glassy Hf2Si2O5N2, reaction Hf-O + NH3 → Hf-NH2 + H-O of one molecule with one Hf-O bond, at one 1.96 Å bond picked for a low product, with the attacked Hf bonded to 6 O, and the leaving O to 2 Hf at an angle of 147° to the bond, at the transition state by r²SCAN+rVV10 (remark: a learned potential made the glass; other bonds change too; the attacked bond doesn't fully break) → Bader charge on the attacked Hf atom 2.61 e, Bader charge q(O) of the leaving atom -1.26 e, Bader charge q of the N from the incoming molecule -1.46 e, net Bader charge on the transferring H 0.55 e